At the transition-state theory on r2SCAN+rVV10 level, a single Cu adatom on Cu(100) with Pd in a quarter of its top layer (remark: not checked against measurements; the added element's arrangement is assumed) shows a hopping rate per path in the easiest direction at 25 °C of 85 s⁻¹, a hopping rate per path in the easiest direction at 100 °C of 12000 s⁻¹, a hopping rate per path in the easiest direction at 250 °C of 3.2e+06 s⁻¹ and a hopping rate per path in the easiest direction at 400 °C of 7.2e+07 s⁻¹.